Simulation summary

At the DFT (r2SCAN) level, Y2OSeF2 [R-3m] shows a total (electronic + ionic) dielectric constant of 14.4.
According to r²SCAN+D4, CaCdSi2N4 [I-4] has a total (electronic + ionic) dielectric constant of 12.3.
According to DFT-PBEsol, ordered AlP0.5Sb0.5 [Cm] (remark: doubtful) has a total (electronic + ionic) dielectric constant of 12.3.
According to DFT (r2SCAN), BeCd3Te4 [P-43m] has a total (electronic + ionic) dielectric constant of 10.4.